Computed values

## InSnCl3 (R3c)
r2SCAN+rVV10 results
calculated bandgap energy: 3.22 eV

## Sc₂CaS₃ (P3̄m1)
r²SCAN results
calculated bandgap energy: 0.00 eV

## Ba3PI2 (C2/m)
r2SCAN+rVV10 results
calculated bandgap energy: 0.00 eV

## Sr2ScNbO6 (P21/c)
HSE06 results
calculated bandgap energy: 4.58 eV

## GaGeO₃ (P3̄1m)
HSE06 results
calculated bandgap energy: 3.93 eV

## TlKAs₂ (Pm)
HSE06 results
calculated bandgap energy: 0.00 eV

## CsRbSnSe3 (C2/m)
HSE06 results
calculated bandgap energy: 2.69 eV

## Ni₃Sc₄Y₂C₃ (C2/c)
r²SCAN results
calculated bandgap energy: 0.00 eV